{"formula": "ZnMgSe2", "sg": "#156", "case": "gallium-for-magnesium substitution (Ga_Mg), dopant: Ga, 11.1%", "xc": "PBEsol", "calculated largest energy gap near the Fermi level [eV]": 1.558, "calculated HOMO-LUMO gap [eV]": 0.000}
{"formula": "O3-type sodium chromium disulfide", "case": "(11-20) slab, 3.5 Å slab", "xc": "PBEsol", "specific surface energy [J/m^2]": 0.61}
{"formula": "GaInSSe", "case": "neutral selenium vacancy defect (Vac_Se) in a sheet, 36-atom supercell", "xc": "optB86b-vdW", "remark": "doubtful", "electron affinity (EA) [eV]": 4.83}
{"formula": "VTaO5", "sg": "#11", "xc": "PBE", "min. internuclear distance [Å]": 1.593}
{"formula": "antimony trisulfide", "sg": "#166", "case": "2D sheet, 1-layer", "xc": "r2SCAN+D4", "E_vac − E_VBM [eV]": 5.94}
{"formula": "Ta2W2Mo", "sg": "Fmm2", "case": "(010) surface, 4.6 Å film", "xc": "PBEsol", "remark": "doubtful", "D(E) averaged from about 0.2 eV below to about 0.2 eV above E_F [states/eV per atom]": 1.250}
{"formula": "TeSe", "sg": "C2", "case": "(100) surface, 16.7 Å film", "xc": "MS2", "calculated bandgap energy [eV]": 0.28, "experimental value": "bulk Se0.5Te0.5 (alloy, P3121): optical gap = 0.75 eV (approximate, nominal composition, optical absorption)"}
{"formula": "PtPdSr", "sg": "#74", "xc": "r2SCAN", "E_f [eV atom⁻¹]": -0.82}
{"formula": "L12 Ir3Ta", "sg": "#221", "case": "neutral carbon in an interstitial position (C_i), 32-atom supercell", "xc": "r2SCAN", "D(E) averaged from about 0.4 eV below to about 0.4 eV above E_F [states/eV per atom]": 0.372}
{"formula": "MgZn2S2Se", "sg": "I-4m2", "case": "(100) surface, 6.0 Å film", "xc": "PBE+D3(BJ)", "E_vac − E_VBM [eV]": 5.80}
{"formula": "AlB3N2P2", "sg": "Cm", "xc": "PET-OMAD-S+D3(BJ) (machine-learned potential)", "wavenumber of the lowest-lying optical phonon at the Brillouin zone centre (negative if imaginary) [cm^-1]": 141.1}
{"formula": "zinc-blende GaAs", "sg": "F-43m", "case": "(110) surface, 4.0 Å film", "xc": "PBEsol", "electron affinity (EA) [eV]": 3.73, "experimental value": "electron affinity = 4.07 eV (single crystal, (110) face, photoelectric threshold minus gap)"}